NaAlTeS (No. 15) by r2SCAN+rVV10 => V/N 27.5 A^3/atom
(101)-oriented RbPtGa6 surface (No. 123) by DFT (r2SCAN) => surface energy 0.67 J/m²
PbSn3O8 (Cmmm) by QSGW => calculated VBM–CBM gap 3.58 eV
SrIr2BeB (No. 123), neutral Sr monovacancy by DFT (r2SCAN) => ΔM_tot per vacancy 0.00 μ_B
(001)-oriented scheelite-type HoAsO4 surface by r2SCAN+rVV10 (remark: 4f levels left out) => semi-local DFT ionization potential (IP) 7.93 eV, E_vac − E_CBM (semilocal DFT) 3.09 eV
Sn4Se9 (No. 164) by r2SCAN+rVV10 => formation energy from the elements -0.27 eV per atom
CsY2CuTe2Se2 (P3m1) by r2SCAN+rVV10 => net magnetic moment μ 0.00 μB per atom
AgPbRu2O7 (No. 74), neutral O monovacancy, μ_O at the O-rich limit by DFT (r2SCAN) => formation energy 0.64 eV
(111)-oriented Mg9Ni7Sn8 surface (No. 216) by RPBE => Ead of H using RPBE -0.56 eV
(111)-oriented Y3BiS6 surface (No. 206) by DFT (r2SCAN) => surface energy 0.49 J/m²
CdSb2O4 (P42/mbc) by hybrid DFT (HSE06) => net magnetic moment μ 0.00 μB per atom
Na3Sn2GeP3 (No. 157) by hybrid DFT (HSE06) => calculated Eg (direct) 1.52 eV
K4Mo2O6S2·3H2O (No. 15) by G0W0 from r2SCAN => lowest direct r2SCAN+G0W0 bandgap 6.06 eV, minimum direct gap minus fundamental gap from G0W0 on top of r2SCAN 0.02 eV
YSi (No. 141) by r2SCAN+rVV10 => elastic shear modulus 60 GPa, tensile modulus 147 GPa
PbSe2O5 (No. 14) by r2SCAN+rVV10 => formation energy from the elements -1.03 eV per atom
Au2Ti7N6 (No. 164) by DFT (r2SCAN) => net magnetic moment μ 0.00 μB per atom
ordered Pt3In0.5Al0.5 (No. 123) by r2SCAN+rVV10 => ρ_calc 17.82 g/cm3, formation energy ΔEcp relative to the most competing phases 8 meV per atom, crystal binding energy relative to isolated atoms 5.96 eV per atom, Fermi-level density of states 0.75 per eV per atom
Sc2WOs3 (No. 164) by DFT (r2SCAN) => formation energy from the elements -0.39 eV per atom
Rb2LiAlAs2 (Ibam) by HSE06+D3 => calculated Eg (direct) 2.63 eV, calculated energy gap including spin-orbit interaction 2.45 eV, ρ_calc 3.98 g/cm3, formation energy ΔEcp relative to the most competing phases -68 meV per atom
NaLi2Tl3Cu2In2S10 (No. 5) by DFT (r2SCAN) => formation energy from the elements -0.71 eV per atom
Pt5Si4 (No. 11) by DFT (LDA) => net magnetic moment μ 0.00 μB per atom
inverse spinel MgGa2O4 (Imma) by hybrid DFT (HSE06) => calculated VBM–CBM gap 4.53 eV
(112)-oriented Y2MgHfS6 surface (No. 14) by DFT (r2SCAN) => surface energy 0.72 J/m²
ZnAlON (No. 26) by DFT (r2SCAN) => incompressibility 172 GPa